Calculated properties

- monoclinic hafnium dioxide, pair made of O-site N and a Cu interstitial, in its lowest form at each charge: DD-r²SCAN (remark: the supercell may bias an open shell's anisotropy; not checked against measurements) slope of the formation energy with tensile biaxial strain in the (001) plane (charge +1, Fermi level at the valence band top) -161 meV/%, slope of the formation energy with tensile strain under uniaxial stress along [100] (charge +1, Fermi level at the valence band top) -71 meV/%
- corundum (aluminium oxide), Al-site Be, in its lowest form at each charge: hybrid DFT (HSE06) (remark: the supercell may bias an open shell's anisotropy; not checked against measurements) slope of the formation energy with tensile biaxial strain in the (001) plane (charge +1, Fermi level at the valence band top) 111 meV/%, slope of the formation energy with tensile strain under uniaxial stress along [100] (charge +1, Fermi level at the valence band top, minimum over orientations) 32 meV/%, slope of the formation energy with tensile strain under uniaxial stress along [100] (charge +1, Fermi level at the valence band top, maximum over orientations) 45 meV/%
- beta-gallia in C2/m, no. 12, Ga-site Zn, in its lowest form at each charge: HSEsol (remark: the supercell may bias an open shell's anisotropy; not checked against measurements) slope of the formation energy with tensile biaxial strain in the (001) plane (charge +1, Fermi level at the valence band top) -177 meV/%, slope of the formation energy with tensile strain under uniaxial stress along [100] (charge +1, Fermi level at the valence band top) -99 meV/%
- quartz (silicon dioxide) in P3$_2$21, no. 154, Si-site Cd, in its lowest form at each charge: HSEsol (remark: the supercell may bias an open shell's anisotropy; not checked against measurements) slope of the formation energy with tensile biaxial strain in the (001) plane (charge -1, Fermi level at the valence band top) -113 meV/%, slope of the formation energy with tensile strain under uniaxial stress along [100] (charge -1, Fermi level at the valence band top, minimum over orientations) -79 meV/%, slope of the formation energy with tensile strain under uniaxial stress along [100] (charge -1, Fermi level at the valence band top, maximum over orientations) 5 meV/%